{"compound": "In5P3Bi2", "space_group": "I-4m2", "system": "substitutional silicon on the indium site (SiIn) (site 3 of 3), doped with 20% silicon", "method": "DFT (r2SCAN)", "unit cell dimension c [angstrom]": 30.09, "average distance from the impurity site to the 4 nearest atoms [angstrom]": 2.546, "change in cell volume per atom [%]": -4.845}
{"compound": "anatase-type zirconium dioxide", "system": "substitutional phosphorus on the oxygen site (PO), 1 of 20 replaced", "method": "DFT (r2SCAN)", "unit cell dimension c [angstrom]": 10.68, "average distance from the impurity site to the 3 nearest atoms [angstrom]": 2.524, "change in cell volume per atom [%]": 2.838}
{"compound": "tetragonal PTO", "system": "substitutional aluminum on the lead site (AlPb), doped with 25% aluminum", "method": "DFT (PBEsol)", "remark": "doubtful", "unit cell dimension c [angstrom]": 4.218}
{"compound": "TaSiC2", "space_group": "R3m", "system": "substitutional boron on the silicon site (BSi), 1 of 7 replaced", "method": "DFT (PBE)", "remark": "doubtful", "unit cell dimension c [angstrom]": 16.55, "average distance from the impurity site to the 4 nearest atoms [angstrom]": 1.789, "change in cell volume per atom [%]": -2.102}
{"compound": "ice VIII (water)", "system": "substitutional nitrogen on the oxygen site (NO), doped with 25% nitrogen", "method": "PBE+D3(BJ)", "unit cell dimension c [angstrom]": 7.128, "average distance from the impurity site to the 2 nearest atoms [angstrom]": 1.040}
{"compound": "Ge2SSe", "space_group": "R3m", "system": "substitutional copper on the germanium site (CuGe) (site 1 of 2), doped with 25% copper", "method": "DFT (LDA)", "remark": "doubtful", "unit cell dimension c [angstrom]": 19.40, "average distance from the impurity site to the 6 nearest atoms [angstrom]": 2.669, "change in cell volume per atom [%]": -4.491}
{"compound": "In2BAs3", "space_group": "P3m1", "system": "zinc at the boron position, at a (0001) biaxial strain of +3% (ordered structure's axes), site fraction 1/4", "method": "DFT (PBE)", "remark": "doubtful: the cells may differ in a second way, such as a distortion that only some of them made, so their differences needn't come from the stated change", "unit cell dimension c [angstrom]": 10.07, "⟨dNN⟩ at the dopant site [angstrom]": 2.408, "change in cell volume per atom [%]": 0.803}
{"compound": "O1-nickel dioxide", "space_group": "P-3m1", "method": "rev-vdW-DF2", "remark": "doubtful", "unit cell dimension c [angstrom]": 4.307}
{"compound": "HfPt3Se4Te4", "space_group": "P3", "system": "substitutional phosphorus on the tellurium site (PTe) (next to 3 Pt), 1 of 12 replaced", "method": "r2SCAN+D3(BJ)", "remark": "doubtful", "unit cell dimension c [angstrom]": 5.743, "change in cell volume per atom [%]": -2.421}
{"compound": "Hg5STe4", "space_group": "R3m", "system": "substitutional chlorine on the tellurium site (ClTe) (site 3 of 4), doped with 25% chlorine", "method": "DFT (PBE)", "remark": "doubtful", "unit cell dimension c [angstrom]": 56.34}
{"compound": "SnCSi6", "space_group": "P-42m", "system": "substitutional indium on the silicon site (InSi) (next to 4 Si), doped with 16.7% indium", "method": "DFT (PBE)", "unit cell dimension c [angstrom]": 5.296, "average distance from the impurity site to the 4 nearest atoms [angstrom]": 2.591, "change in cell volume per atom [%]": 7.386}
{"compound": "SnGeSe4", "space_group": "P-3m1", "system": "substitutional bismuth on the tin site (BiSn), 1 of 4 replaced", "method": "PBE+D3(BJ)", "remark": "doubtful", "unit cell dimension c [angstrom]": 11.48, "change in cell volume per atom [%]": -0.450}